{"compound": "InGaSc5Sb7 (indium gallium scandium antimonide)", "space_group": "R3m, #160", "method": "PET-OMat-S (machine-learned potential)", "volume [Å³/atom]": 35.4}
{"compound": "In2NP", "space_group": "R3m, #160", "method": "r²SCAN", "density of states within about 0.2 eV of the Fermi level [states/eV per atom]": 0.098}
{"compound": "Ir4CoAl5 intermetallic", "space_group": "P4/mmm, #123", "system": "-1.2% (001) biaxial strain", "method": "MS2", "density of states within about 0.2 eV of the Fermi level [states/eV per atom]": 0.193, "spin polarisation near the Fermi level [%]": 40.30, "largest spin moment on one atom [μB]": 0.922}
{"compound": "TiCuB (titanium copper boride)", "space_group": "P-3m1, #164", "system": "+3% (0001) biaxial strain, out-of-plane dimension fixed", "method": "r²SCAN", "energy relative to the unstrained cell [meV/atom]": 23.82, "mean in-plane stress, positive in tension [GPa]": 10.54}
{"compound": "CaGeSe2", "space_group": "Fd-3m", "method": "vdW-DF3-opt2", "elastic constant C44 [GPa]": 23.96, "Poisson's ratio (Hill average)": 0.235, "longitudinal speed of sound in a polycrystal [km/s]": 4.725, "transverse speed of sound in a polycrystal [km/s]": 2.780, "elastic Debye temperature [K]": 316.6}
{"compound": "Al7P6Sb", "space_group": "Cm, #8", "system": "under 0.5 GPa", "method": "MACE-MPA-0 (machine-learned potential)", "volume [Å³/atom]": 21.6}
{"compound": "SrIr4P3 (strontium iridium phosphide)", "space_group": "P4/mmm, #123", "method": "PBEsol", "density of states within about 0.2 eV of the Fermi level [states/eV per atom]": 0.345}
{"compound": "ScAgGa intermetallic", "space_group": "P-6m2, #187", "method": "OFR2", "volume [Å³/atom]": 17.9}
{"compound": "RuNb3", "space_group": "P21/m", "method": "r²SCAN", "density [g/cm³]": 9.367, "mean distance to the nearest neighbour [Å]": 2.721, "lattice constant a [Å]": 6.452, "lattice constant b [Å]": 3.234, "lattice constant c [Å]": 6.453, "β of the conventional cell [°]": 90.09}
{"compound": "HfV2Te4", "space_group": "Cm", "method": "r²SCAN", "density [g/cm³]": 7.192, "mean distance to the nearest neighbour [Å]": 2.808, "lattice constant a [Å]": 14.55, "lattice constant b [Å]": 4.045, "lattice constant c [Å]": 7.006, "β of the conventional cell [°]": 117.6}
{"compound": "monoclinic aluminum niobate", "system": "+1.6% uniaxial deformation along [010], cell otherwise fixed", "method": "r²SCAN", "remark": "doubtful", "hole mass (harmonic mean over directions) [m_e]": 3.066}
{"compound": "Mg3Cd2HgTe6 (magnesium cadmium mercury telluride)", "space_group": "Cm, #8", "method": "M06-SX", "computed smallest direct gap [eV]": 1.957}